DFT results

harmonic transition-state theory on RPBE//rev-vdW-DF2 gives the reaction CH2OH* → CHOH* + H* on Pt(111) a log10 k_fwd (s⁻¹) at 200 °C of 7.0, a log10 k_fwd (s⁻¹) at 300 °C of 8.0, a log10 k_fwd (s⁻¹) at 400 °C of 8.7 and a lg(k_rev/s⁻¹) at 300 °C, site-normalised, unit coverages of 6.5.
ωB97M-V/C-PCM//B3LYP-D4 gives hydrolytic cleavage of the silicon–oxygen bond of the SiO2 model compound Si(OSiH3)(OH)2-OSiH3 facilitated by aqueous HF (associative attack at 1 molar etchant, with 3 more water molecules included explicitly) (remark: this method missed its lab check; in ωB97M-V/SMD it lies below a neighboring minimum, so is no barrier from that side) a free energy at 25 °C of the third activated complex (cleavage of the Si-O bond) with the separated reactants taken as zero of 86.8 kJ mol⁻¹.